Simulation summary

According to ωB97X-D3(BJ), gaseous Cr(CO)5(SMe2)⁺ (doublet, cation of: pentacarbonyl(dimethyl sulfide)chromium) has a highest Hirshfeld spin population among the CO ligands of 0.05 and a Hirshfeld spin population on the dimethyl sulfide ligand of 0.04.